Calculated properties

At the r2SCAN+rVV10 level, the etch step *Ga + *AsH2 + HCl(g) → *Ga-Cl + AsH3(g) (HCl turning AsH2 into AsH3; once the site has reacted with 1 HCl) on GaAs(110), with one OH on each top Ga and one H on each top As (1.35 nm² supercell) (remark: not checked against measurements; a barrierless path may exist; a better way to the gas may need less; a higher saddle may lie on the way; a lower path may exist; a surface atom is also pulled from its site; other bonds change too; the saddle covers only a later part of the step; the surface is metastable, as it has a lower form) shows an overall energy barrier, desorption included (largest energy rise from any state to any later state) of 0.73 eV.
According to scalar-relativistic r2SCAN, a pair of neutral Nb and Re atoms in vacuum (lab energies for Re on stationary Nb, classical scattering off the repulsive wall of the lowest electronic state found) (remark: not checked against measurements) has a nuclear stopping cross section at 300 eV of 621 eV Å², a nuclear stopping cross section at 901 eV of 1280 eV Å², a nuclear stopping cross section at 3004 eV of 2550 eV Å² and a nuclear stopping cross section at 9013 eV of 4280 eV Å².